BaSiCl5F (I4mm)
functional: AM05
remark: doubtful: the cell and its end members may not have kept one structure
energy of mixing from BaSiF6 and BaSiCl6 in the Fm-3m structure: -12.15 meV/atom